DFT results

With HSE, we obtain for CaMoN₃ in C2/m a magnetic moment per atom of 0.00 Bohr magnetons per atom.
With r²SCAN, we obtain for Li₃VCl₆ in C2 (remark: the magnetic order is undecided) a magnetic moment per atom of 0.20 Bohr magnetons per atom.
Calculations on TmAu₂ in I4/mmm with r²SCAN (remark: 4f moments left out) yield a magnetic moment per atom of 0.00 Bohr magnetons per atom.
Calculations on YHf₃Ir₂ in Pmc2₁ with r²SCAN yield a magnetic moment per atom of 0.00 Bohr magnetons per atom.
Calculations on SrPd₂Sb₂ in P4/nmm with r²SCAN yield a magnetic moment per atom of 0.00 Bohr magnetons per atom.
Calculations on Pd (palladium) in Fm-3m with r²SCAN yield a magnetic moment per atom of 0.42 Bohr magnetons per atom.
With HSE06+D3, we obtain for LaHBr2 in P63/mmc a magnetic moment per atom of 0.00 Bohr magnetons per atom.
With r²SCAN, we obtain for Hf₃Fe₈Ga in P3m1 a magnetic moment per atom of 1.27 Bohr magnetons per atom.
With r²SCAN, we obtain for BaGeO₃ (barium germanate) in P-1 a magnetic moment per atom of 0.00 Bohr magnetons per atom.
Calculations on KPrTe2 in R-3m with r²SCAN (remark: 4f moments left out) yield a magnetic moment per atom of 0.00 Bohr magnetons per atom.
Calculations on SrGa₂O₄ (strontium gallate) in P2₁/c with r2SCANh yield a magnetic moment per atom of 0.00 Bohr magnetons per atom.
With r2SCAN+rVV10, we obtain for Cu2CdSiSe4 in I-42m a magnetic moment per atom of 0.00 Bohr magnetons per atom.
With r²SCAN, we obtain for NbCuSi in Pnma a magnetic moment per atom of 0.00 Bohr magnetons per atom.
With r²SCAN, we obtain for BaMg₄Sn₂ in P4₂/mnm a magnetic moment per atom of 0.00 Bohr magnetons per atom.
Calculations on Ag₂CuAsS₄ in Pmn2₁ with r²SCAN yield a magnetic moment per atom of 0.00 Bohr magnetons per atom.
Calculations on CaTa₂N₄ in Cmcm with r²SCAN yield a magnetic moment per atom of 0.00 Bohr magnetons per atom.
Calculations on Sc3AlN2 in Cmcm with r²SCAN (remark: the magnetic order is undecided) yield a magnetic moment per atom of 0.08 Bohr magnetons per atom.
With r²SCAN, we obtain for Mn₃Pd₃Au₂ in Cmmm (remark: the magnetic order is undecided) a magnetic moment per atom of 0.63 Bohr magnetons per atom.
Calculations on MgZn₂O₃ in Cmc2₁ with r²SCAN yield a magnetic moment per atom of 0.00 Bohr magnetons per atom.
With HSE06+D3, we obtain for CuSiPS in R3m a magnetic moment per atom of 0.00 Bohr magnetons per atom.
With r²SCAN, we obtain for Co₇Ni in Fm-3m a magnetic moment per atom of 1.72 Bohr magnetons per atom.
Calculations on YAlC in Cmcm with optB86b-vdW yield a magnetic moment per atom of 0.00 Bohr magnetons per atom.
Calculations on BaMgO₂ in P3₁21 with r²SCAN yield a magnetic moment per atom of 0.00 Bohr magnetons per atom.
With r²SCAN, we obtain for Mg4V2O9 in P-3c1 a magnetic moment per atom of 0.00 Bohr magnetons per atom.
With r2SCAN+rVV10, we obtain for HgSH in P2₁/c a magnetic moment per atom of 0.00 Bohr magnetons per atom.
With r²SCAN, we obtain for zinc-blende ZnTe a magnetic moment per atom of 0.00 Bohr magnetons per atom.
Calculations on Ti2AlSi3 in Amm2 with r2SCAN+rVV10 yield a magnetic moment per atom of 0.00 Bohr magnetons per atom.
Calculations on InSb4Te7 in P-3m1 with optB86b-vdW yield a magnetic moment per atom of 0.00 Bohr magnetons per atom.
With HSE, we obtain for gamma-C2S in Pnma a magnetic moment per atom of 0.00 Bohr magnetons per atom.
Calculations on HfGeTe₃ in Pnma with r²SCAN yield a magnetic moment per atom of 0.00 Bohr magnetons per atom.
With r2SCAN+U+rVV10, we obtain for Cs₂MnCl₄ (cesium tetrachloromanganate(II)) in I4/mmm a magnetic moment per atom of 0.00 Bohr magnetons per atom.
With r²SCAN, we obtain for Ti4CrTe2 in I4/mcm a magnetic moment per atom of 0.00 Bohr magnetons per atom.